First-principles data

| compound | space group | case | theory | remark | result |
|---|---|---|---|---|---|
| LiZrMn2Se6 | P-3m1 | neutral selenium monovacancy (VSe) (next to 3 Mn), supercell size: 30 atoms | r2SCAN | - | average DOS within approximately ±0.4 eV of the Fermi level 0.282 states/eV per atom; electron spin polarization in an energy window around EF 91.02 %; total magnetization of the cell 23 Bohr magnetons; largest local spin magnetic moment μ_spin 4.043 Bohr magnetons |
| Co3Pd(100) surface | I4/mmm | 5.4 Å thin film | MEAM (force field) | - | surface energy σ 2.30 J/m² |
| AgAl3As2Se2 | P-4m2 | substitutional tin impurity at the arsenic site (SnAs), on 1 of 8 sublattice sites | r2SCAN | - | cell length a 3.998 Å; c 12.11 Å; average nearest-neighbor distance at the 4-coordinate dopant site 2.609 Å; ΔV/V (per-atom volumes) 1.655 % |
| Li4TeO5 | P-1 | substitutional sulfur impurity at the oxygen site (SO) (site 5 of 5), on 1 of 20 sublattice sites | HSE06 | - | cell length a 5.182 Å; length of lattice vector b 5.305 Å; c 7.832 Å; average nearest-neighbor distance at the 6-coordinate dopant site 2.363 Å; ΔV/V (per-atom volumes) 5.174 % |
| La2YLuO4Te2 | Amm2 | - | HSE06 | - | theoretical band gap 2.16 eV |
| MgCoF4 | Cmmm | substitutional oxygen impurity at the fluorine site (OF) (next to 1 Co and 2 Mg), 6.25% O-doped, +1% (001) epitaxial strain ({001} in tetragonal indexing) | PBEsol | doubtful: the result may have an error that comes from the set-up or the analysis | largest local spin magnetic moment μ_spin 2.598 Bohr magnetons |
| NaBeSb | P63/mmc | - | HSE06 | - | theoretical band gap 1.45 eV |
| HfWTi2O8 | C222 | - | r2SCAN | - | cell length a 5.536 Å; length of lattice vector b 9.807 Å; c 5.527 Å |
| Pt3Al2 | P63/mmc | - | PET-OMat-S (machine-learned potential) | - | K0 153 GPa |
| Ba2Pd4AuSn3 | C222 | substitutional aluminum impurity at the tin site (AlSn) (5-fold site), on 1 of 9 sublattice sites | r2SCAN | - | average DOS within approximately ±0.4 eV of the Fermi level 0.502 states/eV per atom |
| Zn2Al3MnS8 | R-3m | - | BLYP | - | net magnetic moment μ 0.28 μ_B/atom |
| Mg4PtCu(100) surface | I422 | 12.8 Å thin film | PET-OMat-S (machine-learned potential) | - | surface energy σ 1.07 J/m² |
| Ba2Cu3AgO4 | C2/m | - | r2SCAN | - | effective mass of electrons 0.40 mₑ |
| Al2B4N5As | Cm | neutral nitrogen monovacancy (VN) (site 1 of 5), 24-atom cell, μi = μi(pure element) | MACE-MPA-0 (machine-learned potential) | - | formation energy E_f 3.28 eV |
| BaNiGa2(11-20) surface | R-3m | 4.1 Å thin film | r2SCAN+SOC | - | surface energy σ 0.87 J/m² |
| BaSbSe2F | P21/c | sheet, 2 layers | rev-vdW-DF2 | - | electron affinity χ 4.45 eV |
| Zr4SiC2 | Cmcm | substitutional phosphorus impurity at the carbon site (PC), on 1 of 8 sublattice sites | HSE06 | doubtful: it includes the strain energy of another functional's geometry | substitutional energy -0.70 eV |
| Mg2ZnO3 | - | (001) film, about 13 Å thick ({100} on the underlying cubic axes), with Hg for the outermost Zn | HSE06 | - | theoretical band gap 0.24 eV |
| In3AlN3P | P3m1 | neutral phosphorus monovacancy (VP), 32-atom cell, μi = μi(pure element) | LDA | doubtful: it includes the strain energy of another functional's geometry | formation energy E_f -0.07 eV |
| AgTl2CrCl6 | C2/m | - | PBEsol | - | net magnetic moment μ 0.30 μ_B/atom |
| YbAl3B4O12 | R32 | neutral boron monovacancy (VB) (site 2 of 2), 40-atom cell, μi = μi(pure element) | PBEsol | - | formation energy E_f 10.75 eV |
| Ta2MoCrN4 | P-6m2 | (11-20) surface, 5.7 Å film | r2SCAN+rVV10 | - | surface energy σ 2.32 J/m² |
| Hf4Ti3N7 | R3m | C substituting for N (site 5 of 7), 14.3% C | r2SCAN | doubtful | c 53.20 Å |
| copper cadmium germanium selenide | Pc | neutral copper-on-germanium antisite (CuGe), 32-atom cell, μi = μi(pure element) | r2SCAN | - | formation energy E_f 0.91 eV |